* Fe4Pt2Pd2Ni, (100) film, about 11 Å thick (on the ordered crystal's own axes), with Ag for the outermost Pd: DFT (r2SCAN) (remark: doubtful) mean density of states in a window of roughly ±0.2 eV centred on EF 0.617 states/eV per atom, spin polarisation near the Fermi level -55.02 %
* (100) TiV2N surface (P4/nmm), d_slab = 4.5 Å: DFT (r2SCAN) mean density of states in a window of roughly ±0.2 eV centred on EF 0.839 states/eV per atom
* (110) HfZr4C5 surface (I4/mmm), d_slab = 7.0 Å: hybrid DFT (HSE06) mean density of states in a window of roughly ±0.2 eV centred on EF 0.086 states/eV per atom
* (100) Ta4Ga2N surface (Pbam), d_slab = 7.2 Å: DFT (r2SCAN) mean density of states in a window of roughly ±0.2 eV centred on EF 0.662 states/eV per atom
* (0001) Ag3Zn3Al surface (P63/m), d_slab = 11.1 Å: r2SCAN+SOC (remark: doubtful) mean density of states in a window of roughly ±0.2 eV centred on EF 0.228 states/eV per atom
* (001) Ca4Mg surface (P-421c), d_slab = 11.5 Å: HISS mean density of states in a window of roughly ±0.2 eV centred on EF 0.776 states/eV per atom
* InSn3, (0001)-oriented slab, about 11 Å thick, with lead in place of the outermost indium: DFT (r2SCAN) (remark: doubtful) mean density of states in a window of roughly ±0.2 eV centred on EF 0.614 states/eV per atom
* YbH2O2Cl (P21/m), (010) surface, 5.3 Å film: DFT (r2SCAN) (remark: doubtful: the average over energy may be far from the value at the Fermi level itself, and can even change the other way) mean density of states in a window of roughly ±0.2 eV centred on EF 2.092 states/eV per atom